{"compound": "ZrCoBC", "system": "(100) film, ~10 Å thick, indexed on the ordered crystal's axes", "method": "PBEsol", "a-axis length [angstrom]": 3.353, "b-axis length [angstrom]": 7.363, "mean NN distance [angstrom]": 1.822, "z_max − z_min of the atomic positions [angstrom]": 8.529}
{"compound": "chalcopyrite copper gallium telluride", "system": "Cd dopant on a Cu site, 1 in every 10 substituted", "method": "r²SCAN", "a-axis length [angstrom]": 6.080, "unit-cell parameter c [angstrom]": 12.14, "average of the 4 shortest interatomic distances from the doping site [angstrom]": 2.809, "relative variation of the volume per atom [%]": 2.662}
{"compound": "Mo-Ni compound Mo7Ni", "space_group": "Im-3m", "method": "r²SCAN", "a-axis length [angstrom]": 6.224}
{"compound": "YVO4 (yttrium orthovanadate)", "space_group": "I41/amd", "system": "Na dopant on an Y site, 1 in every 6 substituted", "method": "r²SCAN", "a-axis length [angstrom]": 7.151, "unit-cell parameter c [angstrom]": 6.318, "average of the 8 shortest interatomic distances from the doping site [angstrom]": 2.458, "relative variation of the volume per atom [%]": 0.918}
{"compound": "Ta-Pt compound TaPt5", "space_group": "Cmmm", "method": "r²SCAN", "a-axis length [angstrom]": 3.932, "b-axis length [angstrom]": 11.83, "unit-cell parameter c [angstrom]": 4.010, "calculated density [g/cm³]": 20.58, "mean NN distance [angstrom]": 2.738, "closest atom–atom distance [angstrom]": 2.716}
{"compound": "Nb3B4", "space_group": "C2/m", "system": "Ag substituting for Nb (12-fold site), 1 in 15", "method": "r²SCAN", "a-axis length [angstrom]": 4.584, "b-axis length [angstrom]": 14.06, "unit-cell parameter c [angstrom]": 3.138, "average of the 12 shortest interatomic distances from the doping site [angstrom]": 2.511, "relative variation of the volume per atom [%]": 0.739}
{"compound": "Mg-Ti-Sn compound MgTi2Sn", "space_group": "P4/mmm", "system": "Au dopant on a Mg site, 1 in every 8 substituted", "method": "r²SCAN", "a-axis length [angstrom]": 4.153, "unit-cell parameter c [angstrom]": 4.298, "average of the 12 shortest interatomic distances from the doping site [angstrom]": 2.951, "relative variation of the volume per atom [%]": -0.645}
{"compound": "D03 Fe3Ga", "space_group": "Fm-3m", "system": "Mo dopant on a Ga site, 1 in every 8 substituted", "method": "r²SCAN", "remark": "doubtful", "a-axis length [angstrom]": 5.807, "average of the 8 shortest interatomic distances from the doping site [angstrom]": 2.502, "relative variation of the volume per atom [%]": 0.632}
{"compound": "Sn4S3Se5", "space_group": "P3m1", "method": "r²SCAN+D3(BJ)", "a-axis length [angstrom]": 3.763, "unit-cell parameter c [angstrom]": 24.46}
{"compound": "Co-Pd compound CoPd3", "space_group": "I4/mmm", "system": "Ni dopant on a Pd site (site 2 of 2), 1 in every 24 substituted", "method": "r²SCAN", "a-axis length [angstrom]": 3.828, "unit-cell parameter c [angstrom]": 7.716, "average of the 12 shortest interatomic distances from the doping site [angstrom]": 2.674, "relative variation of the volume per atom [%]": -0.483}
{"compound": "Ti3CoSi2 (titanium cobalt silicide)", "space_group": "Pnnm", "method": "r²SCAN", "a-axis length [angstrom]": 5.086, "b-axis length [angstrom]": 8.925, "unit-cell parameter c [angstrom]": 3.744, "calculated density [g/cm³]": 5.056, "mean NN distance [angstrom]": 2.432, "closest atom–atom distance [angstrom]": 2.300}
{"compound": "MgBeSi2P4", "space_group": "I-4", "system": "Ga substituting for Si (site 1 of 2), 1 in 10", "method": "r²SCAN", "a-axis length [angstrom]": 5.352, "unit-cell parameter c [angstrom]": 10.52, "average of the 4 shortest interatomic distances from the doping site [angstrom]": 2.340, "relative variation of the volume per atom [%]": 0.579}
{"compound": "Ca-Ag-Zn compound Ca3Ag2Zn", "space_group": "C2/m", "method": "PBEsol", "a-axis length [angstrom]": 5.115, "b-axis length [angstrom]": 15.39, "unit-cell parameter c [angstrom]": 3.643}
{"compound": "V-Cr compound VCr", "space_group": "Imma", "method": "r²SCAN", "a-axis length [angstrom]": 2.893, "b-axis length [angstrom]": 4.023, "unit-cell parameter c [angstrom]": 8.357, "calculated density [g/cm³]": 7.030, "mean NN distance [angstrom]": 2.467, "closest atom–atom distance [angstrom]": 2.455}
{"compound": "Ag-Al compound AgAl", "space_group": "C2/m", "method": "r²SCAN", "a-axis length [angstrom]": 9.522, "b-axis length [angstrom]": 3.935, "unit-cell parameter c [angstrom]": 8.192, "calculated density [g/cm³]": 6.798, "mean NN distance [angstrom]": 2.698, "angle β between the conventional lattice vectors a and c [degrees]": 120.9}
{"compound": "Y2RhSi2 (yttrium rhodium silicide)", "space_group": "C2/m", "system": "Ag dopant on a Rh site, 1 in every 6 substituted", "method": "r²SCAN", "a-axis length [angstrom]": 10.55, "b-axis length [angstrom]": 4.230, "unit-cell parameter c [angstrom]": 10.11, "average of the 4 shortest interatomic distances from the doping site [angstrom]": 2.624, "relative variation of the volume per atom [%]": 0.805}
{"compound": "ZnSiN2", "space_group": "I-42d", "method": "HSE06", "a-axis length [angstrom]": 6.295, "b-axis length [angstrom]": 6.295, "unit-cell parameter c [angstrom]": 8.286, "calculated density [g/cm³]": 4.915, "mean NN distance [angstrom]": 1.820, "average bond length from Zn to its 4 closest atoms [angstrom]": 2.047}
{"compound": "K2WCl4Br2", "space_group": "I4/m", "system": "Mo dopant on a W site, 1 in every 4 substituted", "method": "r²SCAN", "a-axis length [angstrom]": 6.970, "unit-cell parameter c [angstrom]": 10.63, "average of the 6 shortest interatomic distances from the doping site [angstrom]": 2.486, "relative variation of the volume per atom [%]": 2.209}
{"compound": "Zr5Ge3N", "space_group": "P63/mcm", "system": "P dopant on a N site, 1 in every 4 substituted", "method": "r²SCAN", "a-axis length [angstrom]": 8.024, "unit-cell parameter c [angstrom]": 5.761, "average of the 6 shortest interatomic distances from the doping site [angstrom]": 2.539, "relative variation of the volume per atom [%]": 2.503}
{"compound": "Zr5TaN6", "space_group": "Pm", "system": "As substituting for N (next to 1 Ta and 5 Zr), 1 in 12", "method": "r²SCAN", "a-axis length [angstrom]": 3.200, "b-axis length [angstrom]": 5.582, "unit-cell parameter c [angstrom]": 8.514, "average of the 6 shortest interatomic distances from the doping site [angstrom]": 2.494, "relative variation of the volume per atom [%]": 5.713}
{"compound": "PtI3 (platinum triiodide)", "space_group": "C2/c", "system": "Pd dopant on a Pt site (6-fold site), 1 in every 8 substituted", "method": "r²SCAN", "a-axis length [angstrom]": 6.981, "b-axis length [angstrom]": 12.18, "unit-cell parameter c [angstrom]": 13.41, "average of the 6 shortest interatomic distances from the doping site [angstrom]": 2.741, "relative variation of the volume per atom [%]": -0.639}
{"compound": "La2ScPdO6", "space_group": "C2/m", "system": "N substituting for O (4-fold site), 1 in 18", "method": "r²SCAN", "a-axis length [angstrom]": 9.887, "b-axis length [angstrom]": 5.613, "unit-cell parameter c [angstrom]": 5.692, "average of the 2 shortest interatomic distances from the doping site [angstrom]": 2.022, "relative variation of the volume per atom [%]": -1.388}
{"compound": "In2Ga3AlAs6 (indium gallium aluminum arsenide)", "space_group": "P-4m2", "system": "Hg dopant on a Ga site (site 2 of 2), 1 in every 6 substituted", "method": "r²SCAN", "a-axis length [angstrom]": 4.116, "unit-cell parameter c [angstrom]": 17.72, "average of the 4 shortest interatomic distances from the doping site [angstrom]": 2.616, "relative variation of the volume per atom [%]": 1.707}
{"compound": "La2AuAl6Ge4 (lanthanum gold aluminum germanide)", "space_group": "R-3m", "method": "r²SCAN", "a-axis length [angstrom]": 4.260, "unit-cell parameter c [angstrom]": 53.21}
{"compound": "Pd-Cu compound Pd7Cu2", "space_group": "P-31m", "system": "Zn dopant on a Cu site, 16.7% Zn-doped", "method": "r²SCAN", "a-axis length [angstrom]": 4.734, "unit-cell parameter c [angstrom]": 6.628, "average of the 12 shortest interatomic distances from the doping site [angstrom]": 2.708, "relative variation of the volume per atom [%]": 0.281}
{"compound": "Hf-Fe-Co compound Hf3FeCo2", "space_group": "P-3m1", "method": "r²SCAN", "a-axis length [angstrom]": 4.468, "unit-cell parameter c [angstrom]": 10.95}
{"compound": "Li2BaMg2Si2 (lithium barium magnesium silicide)", "space_group": "R-3m", "system": "Ga dopant on a Li site, 1 in every 14 substituted", "method": "r²SCAN", "a-axis length [angstrom]": 4.547, "unit-cell parameter c [angstrom]": 26.35, "average of the 6 shortest interatomic distances from the doping site [angstrom]": 2.817, "relative variation of the volume per atom [%]": -0.263}
{"compound": "Mo-Ru-Co compound Mo2Ru3Co3", "space_group": "P-6m2", "method": "r²SCAN", "a-axis length [angstrom]": 5.306, "unit-cell parameter c [angstrom]": 4.176}
{"compound": "PtTe2 (platinum ditelluride)", "space_group": "P-3m1", "method": "PBEsol", "a-axis length [angstrom]": 4.045, "unit-cell parameter c [angstrom]": 5.151, "measured": "a = 4.02, c = 5.21 Å (CdI2 type (C6))"}
{"compound": "CaAgRhH6 (calcium silver rhodium hydride)", "space_group": "F-43m", "system": "Ir dopant on a Rh site, 1 in every 4 substituted", "method": "r²SCAN", "a-axis length [angstrom]": 7.026, "average of the 6 shortest interatomic distances from the doping site [angstrom]": 1.665, "relative variation of the volume per atom [%]": 0.613}
{"compound": "Mg2LaTaN4", "space_group": "Pmn21", "system": "P substituting for N (site 1 of 3), 1 in 16", "method": "HSE06", "a-axis length [angstrom]": 7.318, "b-axis length [angstrom]": 6.156, "unit-cell parameter c [angstrom]": 5.540, "average of the 3 shortest interatomic distances from the doping site [angstrom]": 2.461, "relative variation of the volume per atom [%]": 4.330}
{"compound": "La2Pd3Zn6", "space_group": "P31m", "method": "r²SCAN", "a-axis length [angstrom]": 7.694, "unit-cell parameter c [angstrom]": 4.097}